First-principles data

DFT (r2SCAN) run on InFe2Y2 (#65), +1.6% biaxial strain parallel to (010) finished: distance from iron to the furthest atom in its first coordination sphere = 2.112 Å, ε⊥ (normal to the (010) plane) = -1.596 %
DFT-PBEsol run on Al3Fe5 (#65), under uniaxial strain of +1.5% in the [001] direction finished: distance from iron to the furthest atom in its first coordination sphere = 2.905 Å, average strain perpendicular to the loading direction = -0.347 %
DFT-PBEsol run on UFeS3 (Cmcm), +2.4% uniaxial strain along [001] finished: distance from iron to the furthest atom in its first coordination sphere = 2.288 Å, average strain perpendicular to the loading direction = -1.073 %
DFT-PBEsol run on NaFeF3 (Cmcm), +2% uniaxial strain along [010] finished: distance from iron to the furthest atom in its first coordination sphere = 2.093 Å, average strain perpendicular to the loading direction = -0.741 %
DFT-PBEsol run on Ni2Pd2PtFe3 (#38) finished: distance from iron to the furthest atom in its first coordination sphere = 2.746 Å
DFT-PBEsol run on Ga4Fe5Mn (#123) (remark: doubtful) finished: distance from iron to the furthest atom in its first coordination sphere = 2.932 Å
DFT-PBEsol run on Ni4RhFe (#38), +2% biaxial strain parallel to (001) finished: distance from iron to the furthest atom in its first coordination sphere = 2.574 Å, ε⊥ (normal to the (001) plane) = -1.636 %
DFT (r2SCAN) run on H4FeO2Cl2 (C2/m), -1.5% uniaxial strain along [001] finished: distance from iron to the furthest atom in its first coordination sphere = 2.076 Å, average strain perpendicular to the loading direction = 0.341 %
DFT (r2SCAN) run on MnFe3PtNi3 (Imm2) finished: distance from iron to the furthest atom in its first coordination sphere = 2.629 Å
r2SCAN+D3(BJ) run on C4H16Cl4FeN2 (#14), under 0.5 GPa finished: distance from iron to the furthest atom in its first coordination sphere = 2.315 Å, ΔV/V = -4.049 %
DFT-PBEsol run on Fe3CoPtNi7 (Pmmm), -1% biaxial strain in the (001) plane finished: distance from iron to the furthest atom in its first coordination sphere = 2.571 Å, ε⊥ (normal to the (001) plane) = 1.146 %
DFT-PBEsol run on Fe4Co3PdB4 (Amm2) finished: distance from iron to the furthest atom in its first coordination sphere = 2.703 Å
DFT-PBEsol run on Fe5RuPd4 (Cmmm), -1% biaxial strain in the (100) plane finished: distance from iron to the furthest atom in its first coordination sphere = 2.706 Å, ε⊥ (normal to the (100) plane) = 1.213 %
DFT-PBEsol run on Fe13Ni (Amm2), +0.75% biaxial strain in the (100) plane (remark: doubtful) finished: distance from iron to the furthest atom in its first coordination sphere = 2.522 Å, ε⊥ (normal to the (100) plane) = -0.300 %
r2SCAN+D3(BJ) run on C20H16Br4FeS8Se8 (#2), -2.4% biaxial strain parallel to (010) finished: distance from iron to the furthest atom in its first coordination sphere = 2.382 Å, ε⊥ (normal to the (010) plane) = 2.776 %
DFT-PBEsol run on PtFeMnTi (#47), under uniaxial strain of -1.2% in the [001] direction finished: distance from iron to the furthest atom in its first coordination sphere = 2.765 Å, average strain perpendicular to the loading direction = 0.443 %
DFT-PBEsol run on NiPtCoFe (#47), +1% biaxial strain parallel to (001) finished: distance from iron to the furthest atom in its first coordination sphere = 2.578 Å, ε⊥ (normal to the (001) plane) = -1.016 %
DFT (r2SCAN) run on NaSr2Fe2N3 (C2/c), -3% uniaxial strain along [100] finished: distance from iron to the furthest atom in its first coordination sphere = 1.930 Å, average strain perpendicular to the loading direction = 0.995 %
DFT (r2SCAN) run on Rh2O3(II)-type Fe2O3 (#60) finished: distance from iron to the furthest atom in its first coordination sphere = 2.159 Å
DFT-PBEsol run on Ni14PtFe (#38) finished: distance from iron to the furthest atom in its first coordination sphere = 2.504 Å
DFT (r2SCAN) run on FeSrN2 (#64) finished: distance from iron to the furthest atom in its first coordination sphere = 1.874 Å
DFT-PBEsol run on Pt2Fe2V (#12), under uniaxial strain of -2% in the [010] direction (remark: doubtful) finished: distance from iron to the furthest atom in its first coordination sphere = 2.726 Å, average strain perpendicular to the loading direction = 0.827 %
DFT-PBEsol run on Cu3Co4Fe (#47), +2% biaxial strain parallel to (100) finished: distance from iron to the furthest atom in its first coordination sphere = 2.535 Å, ε⊥ (normal to the (100) plane) = -2.790 %
DFT (r2SCAN) run on Fe11Si (Cmmm), at 3 GPa finished: distance from iron to the furthest atom in its first coordination sphere = 2.473 Å, ΔV/V = -1.574 %